First-principles data

TS3 (Zr(OH)3-OZr(OH)3 + H3PO4, Zr–O cleavage path, ZrO2 cluster model, aq.), no further explicit waters, etchant at 1 mol/L, a path on which the metal first binds the new group; at this point: H transfer by B3LYP-D4/C-PCM -> Zr–O(leaving group) distance 2.129 angstrom, magnitude of the imaginary vibrational frequency 456 cm-1